DFT results

- Pd3Au3Te8 (R-3m): r2SCAN+rVV10 zz component of the Pd electric-field-gradient tensor in its principal axis system -2.63 ×10²¹ V/m², Pd-site field-gradient asymmetry parameter 0.08, size of the Pd NMR quadrupolar coupling CQ 42.0 MHz, highest NQR transition frequency for Pd 12.6 MHz
- Sc2Ag4In3 (P-3m1): r2SCAN spectral width of the indefinite-permittivity range 0.00 eV, mean imaginary part of the interband dielectric function from 800 to 2500 nm 43
- Ti4In2CN (P-3m1): r2SCAN reflectance at 450 nm 48 %, reflectance at 550 nm 53 %, reflectance at 633 nm 53 %, reflectance at 650 nm 54 %
- Ca2ScMn6Si6 (I4/mmm): r2SCAN 3d-projected local density of states at the Fermi level per eV per calcium atom 0.16, 3d-projected local density of states at the Fermi level per eV per scandium atom 0.54, 3d-projected local density of states at the Fermi level per eV per manganese atom 0.84, 3p-projected local density of states at the Fermi level per eV per silicon atom 0.21
- Na3Ag5Br8 (R-3m): r2SCAN+rVV10 occupation n_4d per Ag atom 9.9, VBM-referenced center of mass of the occupied Ag 4d partial DOS -2.44 eV, occupation n_4p per Br atom 5.6, VBM-referenced center of mass of the occupied Br 4p partial DOS -2.81 eV
- Pd4SnSe8 (F-43m): r2SCAN bare Drude plasma energy 2.69 eV, ħω of the lowest plasmon 17.88 eV, percentage of solar radiation absorbed by an opaque slab 51 %, daylight transmittance of a 10 nm film 31 %, mean imaginary part of the interband dielectric function from 800 to 2500 nm 26
- Sc3Fe4Ge4 (Immm): r2SCAN d ln μ/d ln V of the magnetic moment μ 0.90, bulk modulus 113 GPa
- MgZnW2N4 (P-3m1): r2SCAN basal-plane hole effective mass 0.41 mₑ, effective hole mass along the crystallographic c axis 0.85 mₑ
- Rb3NaCe2S6 (C2/m): r2SCAN+rVV10 shifted to the HSE06 gap refractive index in the long-wavelength limit 2.23, electronic dielectric constant 4.99, real part of the complex refractive index at 589 nm 2.49, Δn(λ → ∞) 0.162, 589 nm birefringence 0.298, lowest photon energy with direct absorption coefficient α_dir ≥ 1 μm⁻¹ 2.60 eV
- Rb3InNp2S6 (C2/m): r2SCAN+rVV10 formation energy -1.62 eV per atom
- C12H9GdN2O8 (Cc): r2SCAN+rVV10 Pugh's ratio B/G 2.31, longitudinal sound velocity vL 4.15 km/s, S-wave velocity VS 2.17 km/s, mean sound velocity vm 2.43 km/s, ΘD 335 K, minimal lattice thermal conductivity (k_min) 1.0 W/m·K
- TlSrSmBr6 (P-31c): HSE06 (remark: 4f levels left out) calculated minimum direct energy gap 4.66 eV, calculated band gap in the presence of spin-orbit coupling 4.30 eV, calculated Eg^dir (with SOC) 4.40 eV
- Be2PtBr8 (C2/m): r2SCAN+rVV10 hole effective mass along [010] 0.95 mₑ, effective hole mass along the crystallographic c axis 2.5 mₑ, a-axis hole mass mh,a 3.7 mₑ
- Cs3PmDy2Te6 (C2/m): r2SCAN+rVV10 shifted to the HSE06 gap refractive index in the long-wavelength limit 2.48, electronic dielectric constant 6.14, real part of the complex refractive index at 589 nm 2.78, Δn(λ → ∞) 0.118, 589 nm birefringence 0.225, lowest photon energy with direct absorption coefficient α_dir ≥ 1 μm⁻¹ 2.74 eV
- Pd2AgSi4 (R-3m): r2SCAN spectral width of the indefinite-permittivity range 0.00 eV, mean imaginary part of the interband dielectric function from 800 to 2500 nm 24
- Cs2NbI4F2 (I4/mmm): r2SCAN+rVV10 calculated VBM–CBM gap 1.60 eV
- CaBi2S4 (Cmcm): r2SCAN shifted to the HSE06 gap with spin–orbit coupling refractive index in the long-wavelength limit 3.52, electronic dielectric constant 12.4, real part of the complex refractive index at 589 nm 4.26, Δn(λ → ∞) 0.310, 589 nm birefringence 0.359, lowest photon energy with direct absorption coefficient α_dir ≥ 1 μm⁻¹ 0.98 eV
- Zr2Cu2Ag (P4/mbm): r2SCAN bare Drude plasma energy 3.32 eV, smallest principal Drude plasma energy ħω_p 2.79 eV, ħω of the lowest plasmon 14.38 eV, percentage of solar radiation absorbed by an opaque slab 46 %, daylight transmittance of a 10 nm film 28 %, spectral width of the indefinite-permittivity range 0.00 eV
- Y3Ir2 (R-3c): r2SCAN average QTAIM atomic volume of Y 18.4 Å³, average QTAIM atomic volume of Ir 37.1 Å³
- Pr2Te4O11 (C2/c): r2SCAN B0 53 GPa
- AuInSn (F-43m): r2SCAN λ at the reflectance dip 440 nm, R at the reflectance dip 62 %
- MgRhCu4 (F-43m): r2SCAN zz component of the Mg electric-field-gradient tensor in its principal axis system 0.00 ×10²¹ V/m², zz component of the Rh electric-field-gradient tensor in its principal axis system 0.00 ×10²¹ V/m², zz component of the Cu electric-field-gradient tensor in its principal axis system -1.62 ×10²¹ V/m², Cu-site field-gradient asymmetry parameter 0.00, size of the Cu NMR quadrupolar coupling CQ 8.63 MHz, highest NQR transition frequency for Cu 4.32 MHz
- TlInSiF6 (P3m1): r2SCAN average QTAIM atomic volume of Tl 27.7 Å³, average QTAIM atomic volume of In 26.3 Å³, average QTAIM atomic volume of Si 2.3 Å³, average QTAIM atomic volume of F 13.9 Å³
- C32H30Cl2N6Pd (C2): r2SCAN+rVV10 energy above the ground-state hull 236 meV per atom, atomisation energy per atom 4.98 eV per atom, density 1.56 g cm⁻³
- ScTa2Ga4 (I4/mmm): r2SCAN B0 138 GPa
- CeScS3 (Cmcm): r2SCAN average QTAIM atomic volume of Ce 19.5 Å³, average QTAIM atomic volume of Sc 10.1 Å³, average QTAIM atomic volume of S 26.6 Å³
- KCuPuSeS2 (P21/m): r2SCAN+rVV10 minimum Cu–S interatomic distance 2.32 Å, minimum Cu–Se interatomic distance 2.45 Å, minimum Pu–S interatomic distance 2.69 Å, minimum K–S interatomic distance 3.21 Å
- BaAgAl2Sn (I4mm): r2SCAN reflectance at 450 nm 58 %, reflectance at 550 nm 57 %, reflectance at 633 nm 56 %, reflectance at 650 nm 55 %
- Ta2Ru5CuB2 (P4/mbm): r2SCAN N(EF) including spin-orbit coupling 0.63 per eV per atom, SOC-corrected cohesive energy 6.59 eV per atom
- BaGaO(BO3) (Pccn): r2SCAN minimum B–O interatomic distance 1.36 Å, minimum Ga–O interatomic distance 1.83 Å, minimum Ba–O interatomic distance 2.62 Å
- BaIn3Al (I4mm): r2SCAN minimum In–Al interatomic distance 2.72 Å, minimum Ba–In interatomic distance 3.71 Å
- BaPtF (R-3m): r2SCAN zz component of the Ba electric-field-gradient tensor in its principal axis system -10.4 ×10²¹ V/m², Ba-site field-gradient asymmetry parameter 0.00, size of the Ba NMR quadrupolar coupling CQ 59.5 MHz, highest NQR transition frequency for Ba 29.8 MHz, zz component of the F electric-field-gradient tensor in its principal axis system -1.02 ×10²¹ V/m², F-site field-gradient asymmetry parameter 0.00